{"formula": "LuRu2Si2", "sg": "I4/mmm", "case": "r2SCAN structure", "xc": "r2SCAN with spin–orbit coupling + Boltzmann transport with a constant mean free path", "remark": "the same calculation in r2SCAN missed its lab check", "normal Hall coefficient at 295 K (low field along a, negative for n-type conduction) [×10⁻¹⁰ m³/C]": 1.86, "low-field ordinary Hall coefficient R_H at 295 K for B ∥ c [×10⁻¹⁰ m³/C]": 0.983, "ordinary Hall effect (OHE) coefficient averaged over orientations at 295 K (weak field, negative for electrons) [×10⁻¹⁰ m³/C]": 1.57}
{"formula": "TiNiSi-type LaPtSn", "sg": "Pnma, no. 62", "case": "r²SCAN meta-GGA geometry, axes labelled c, a, b from longest to shortest", "xc": "r2SCAN + Boltzmann transport with a constant relaxation time", "remark": "this method missed its lab check on Hall coefficients for a constant mean free path; the mean Hall coefficient's sign depends on the scattering that is assumed; so anisotropic that a polycrystal's value can lie far from the mean", "normal Hall coefficient at 295 K (low field along a, negative for n-type conduction) [×10⁻¹⁰ m³/C]": 7.51, "ordinary Hall effect (OHE) coefficient in a weak b-axis magnetic field at 295 K (negative for electrons) [×10⁻¹⁰ m³/C]": -4.32, "low-field ordinary Hall coefficient R_H at 295 K for B ∥ c [×10⁻¹⁰ m³/C]": 5.77, "ordinary Hall effect (OHE) coefficient averaged over orientations at 295 K (weak field, negative for electrons) [×10⁻¹⁰ m³/C]": 2.99}
{"formula": "LaIrAs", "sg": "I41md", "case": "r2SCAN structure", "xc": "HSE06 + Boltzmann transport with a constant relaxation time", "remark": "the same calculation in r2SCAN missed its lab check on Hall coefficients for a constant mean free path; a component's sign depends on the scattering that is assumed", "normal Hall coefficient at 295 K (low field along a, negative for n-type conduction) [×10⁻¹⁰ m³/C]": 2.26, "low-field ordinary Hall coefficient R_H at 295 K for B ∥ c [×10⁻¹⁰ m³/C]": -0.315, "ordinary Hall effect (OHE) coefficient averaged over orientations at 295 K (weak field, negative for electrons) [×10⁻¹⁰ m³/C]": 1.40}
{"formula": "MoPt2-type WPt2", "case": "axes labelled in order of increasing length, a to c", "xc": "r2SCAN + Boltzmann transport with electron-phonon scattering", "remark": "this method missed its lab check on Hall coefficients for a constant mean free path; so anisotropic that a polycrystal's value can lie far from the mean", "normal Hall coefficient at 295 K (low field along a, negative for n-type conduction) [×10⁻¹⁰ m³/C]": 4.26, "ordinary Hall effect (OHE) coefficient in a weak b-axis magnetic field at 295 K (negative for electrons) [×10⁻¹⁰ m³/C]": 2.38, "low-field ordinary Hall coefficient R_H at 295 K for B ∥ c [×10⁻¹⁰ m³/C]": 3.64, "ordinary Hall effect (OHE) coefficient averaged over orientations at 295 K (weak field, negative for electrons) [×10⁻¹⁰ m³/C]": 3.43, "phonon-limited Hall mobility at 295 K from direction-averaged transport coefficients [cm2/V·s]": 21}
{"formula": "K3Au5Tl", "sg": "Imma", "case": "r2SCAN structure, axes a < c < b", "xc": "r2SCAN + Boltzmann transport with a constant relaxation time", "remark": "this method missed its lab check on Hall coefficients for a constant mean free path", "normal Hall coefficient at 295 K (low field along a, negative for n-type conduction) [×10⁻¹⁰ m³/C]": -15.3, "ordinary Hall effect (OHE) coefficient in a weak b-axis magnetic field at 295 K (negative for electrons) [×10⁻¹⁰ m³/C]": -11.4, "low-field ordinary Hall coefficient R_H at 295 K for B ∥ c [×10⁻¹⁰ m³/C]": -1.43, "ordinary Hall effect (OHE) coefficient averaged over orientations at 295 K (weak field, negative for electrons) [×10⁻¹⁰ m³/C]": -9.38}
{"formula": "orthorhombic CaIrIn4", "sg": "Pmma, no. 51", "case": "r2SCAN-relaxed structure, b < c < a", "xc": "HSE06 + Boltzmann transport with a constant mean free path", "remark": "the same calculation in r2SCAN missed its lab check", "normal Hall coefficient at 295 K (low field along a, negative for n-type conduction) [×10⁻¹⁰ m³/C]": 7.73, "ordinary Hall effect (OHE) coefficient in a weak b-axis magnetic field at 295 K (negative for electrons) [×10⁻¹⁰ m³/C]": 2.07, "low-field ordinary Hall coefficient R_H at 295 K for B ∥ c [×10⁻¹⁰ m³/C]": 10.2, "ordinary Hall effect (OHE) coefficient averaged over orientations at 295 K (weak field, negative for electrons) [×10⁻¹⁰ m³/C]": 6.67}
{"formula": "B11 TiAu", "sg": "P4/nmm, no. 129", "case": "at the r2SCAN equilibrium geometry", "xc": "r2SCAN with spin–orbit coupling + Boltzmann transport with a constant mean free path", "remark": "the same calculation in r2SCAN missed its lab check; so anisotropic that a polycrystal's value can lie far from the mean", "normal Hall coefficient at 295 K (low field along a, negative for n-type conduction) [×10⁻¹⁰ m³/C]": 1.19, "low-field ordinary Hall coefficient R_H at 295 K for B ∥ c [×10⁻¹⁰ m³/C]": 1.11, "ordinary Hall effect (OHE) coefficient averaged over orientations at 295 K (weak field, negative for electrons) [×10⁻¹⁰ m³/C]": 1.16}
{"formula": "ScAlGe", "sg": "Cmcm", "case": "r2SCAN structure, axes a < c < b", "xc": "PBEsol + Boltzmann transport with a constant mean free path", "remark": "the same calculation in r2SCAN missed its lab check; a component's sign depends on the scattering that is assumed", "normal Hall coefficient at 295 K (low field along a, negative for n-type conduction) [×10⁻¹⁰ m³/C]": 2.02, "ordinary Hall effect (OHE) coefficient in a weak b-axis magnetic field at 295 K (negative for electrons) [×10⁻¹⁰ m³/C]": -0.498, "low-field ordinary Hall coefficient R_H at 295 K for B ∥ c [×10⁻¹⁰ m³/C]": 8.91, "ordinary Hall effect (OHE) coefficient averaged over orientations at 295 K (weak field, negative for electrons) [×10⁻¹⁰ m³/C]": 3.48}
{"formula": "MnP-type PtGe", "sg": "Pnma", "case": "r2SCAN structure, axes b < a < c", "xc": "r2SCAN with spin–orbit coupling + Boltzmann transport with a constant mean free path", "remark": "the same calculation in r2SCAN missed its lab check; the mean Hall coefficient's sign depends on the scattering that is assumed", "normal Hall coefficient at 295 K (low field along a, negative for n-type conduction) [×10⁻¹⁰ m³/C]": 0.559, "ordinary Hall effect (OHE) coefficient in a weak b-axis magnetic field at 295 K (negative for electrons) [×10⁻¹⁰ m³/C]": -3.47, "low-field ordinary Hall coefficient R_H at 295 K for B ∥ c [×10⁻¹⁰ m³/C]": 0.704, "ordinary Hall effect (OHE) coefficient averaged over orientations at 295 K (weak field, negative for electrons) [×10⁻¹⁰ m³/C]": -0.734}
{"formula": "monoclinic Sc3OsC4", "sg": "C2/m, no. 12", "case": "r2SCAN-relaxed structure, b < c < a", "xc": "r2SCAN with spin–orbit coupling + Boltzmann transport with a constant mean free path", "remark": "the same calculation in r2SCAN missed its lab check; may not be converged; so anisotropic that a polycrystal's value can lie far from the mean", "ordinary Hall effect (OHE) coefficient averaged over orientations at 295 K (weak field, negative for electrons) [×10⁻¹⁰ m³/C]": 9.29}
{"formula": "C15 LaOs2", "case": "at the r2SCAN equilibrium geometry", "xc": "r2SCAN with spin–orbit coupling + Boltzmann transport with a constant relaxation time", "remark": "the same calculation in r2SCAN missed its lab check on Hall coefficients for a constant mean free path", "ordinary R_H (295 K, B → 0) [×10⁻¹⁰ m³/C]": 0.249}
{"formula": "tetragonal Pt5ZnP", "sg": "P4/mmm, no. 123", "case": "at the r2SCAN equilibrium geometry", "xc": "r2SCAN with spin–orbit coupling + Boltzmann transport with a constant relaxation time", "remark": "the same calculation in r2SCAN missed its lab check on Hall coefficients for a constant mean free path", "normal Hall coefficient at 295 K (low field along a, negative for n-type conduction) [×10⁻¹⁰ m³/C]": 5.74, "low-field ordinary Hall coefficient R_H at 295 K for B ∥ c [×10⁻¹⁰ m³/C]": 1.26, "ordinary Hall effect (OHE) coefficient averaged over orientations at 295 K (weak field, negative for electrons) [×10⁻¹⁰ m³/C]": 4.25}
{"formula": "orthorhombic YRhB4", "sg": "Pbam, no. 55", "case": "relaxed using the r2SCAN functional, c the shortest axis and b the longest", "xc": "r2SCAN + Boltzmann transport with a constant relaxation time", "remark": "this method missed its lab check on Hall coefficients for a constant mean free path; the mean Hall coefficient's sign depends on the scattering that is assumed", "normal Hall coefficient at 295 K (low field along a, negative for n-type conduction) [×10⁻¹⁰ m³/C]": 2.50, "ordinary Hall effect (OHE) coefficient in a weak b-axis magnetic field at 295 K (negative for electrons) [×10⁻¹⁰ m³/C]": 5.61, "low-field ordinary Hall coefficient R_H at 295 K for B ∥ c [×10⁻¹⁰ m³/C]": -4.00, "ordinary Hall effect (OHE) coefficient averaged over orientations at 295 K (weak field, negative for electrons) [×10⁻¹⁰ m³/C]": 1.37}
{"formula": "tetragonal CaNi2As2", "sg": "I4/mmm, no. 139", "case": "at the r2SCAN equilibrium geometry", "xc": "r2SCAN + Boltzmann transport with a constant mean free path", "remark": "this method missed its lab check", "normal Hall coefficient at 295 K (low field along a, negative for n-type conduction) [×10⁻¹⁰ m³/C]": 1.67, "low-field ordinary Hall coefficient R_H at 295 K for B ∥ c [×10⁻¹⁰ m³/C]": -0.343, "ordinary Hall effect (OHE) coefficient averaged over orientations at 295 K (weak field, negative for electrons) [×10⁻¹⁰ m³/C]": 1.00}
{"formula": "monoclinic BaZn2", "sg": "C2/c, no. 15", "case": "r2SCAN-relaxed structure, c < b < a", "xc": "PBEsol + Boltzmann transport with a constant relaxation time", "remark": "the same calculation in r2SCAN missed its lab check on Hall coefficients for a constant mean free path; in the main functional it relaxed into a higher symmetry; the mean Hall coefficient's sign depends on the scattering that is assumed", "ordinary Hall effect (OHE) coefficient averaged over orientations at 295 K (weak field, negative for electrons) [×10⁻¹⁰ m³/C]": 1.86}
{"formula": "cubic Ru9Zn7Sb8", "sg": "Fm-3m, no. 225", "case": "at the r2SCAN equilibrium geometry", "xc": "r2SCAN with spin–orbit coupling + Boltzmann transport with a constant mean free path", "remark": "the same calculation in r2SCAN missed its lab check; the mean Hall coefficient's sign depends on the scattering that is assumed", "ordinary R_H (295 K, B → 0) [×10⁻¹⁰ m³/C]": 2.45}